First-principles data

With r2SCAN+D3(BJ), we obtain for K4ZnAs2 [R-3m, no. 166] (remark: doubtful: it includes the strain energy of another functional's geometry) an E_form of -0.58 eV/atom.
With DFT-r2SCAN, we obtain for TiW2 [Fmmm, no. 69] (remark: doubtful: it includes the strain energy of another functional's geometry) an E_form of -0.01 eV/atom.